Computed values

Task: estimate the r²SCAN result for LaNi2 in I41/amd.
Answer: Bader partial charge averaged over La sites 1.43 e and Bader partial charge averaged over Ni sites -0.71 e

Task: estimate the HSE06 result for CdLiRbS<sub>2</sub> in I-4m2, no. 119.
Answer: computed bandgap 3.06 eV